DFT results

Within r²SCAN+rVV10, PrBi intermetallic (P4/mmm, #123) is found to have a bismuth electric field gradient (V_zz) of 60.5 ×10²¹ V/m², a η_Q(Bi) of 0.00, a magnitude of C_Q(Bi) of 617 MHz and a highest zero-field quadrupole resonance frequency of the Bi nuclei of 103 MHz.

Within r2SCAN, La₂CoZn₁₆ intermetallic (R3m, #160) is found to have a partial DOS of La 5d states at E_F per eV and La atom of 0.79, a partial DOS of La 4f states at E_F per eV and La atom of 0.096, a partial DOS of Co 3d states at E_F per eV and Co atom of 1.38 and a partial DOS of Zn 3d states at E_F per eV and Zn atom of 0.007.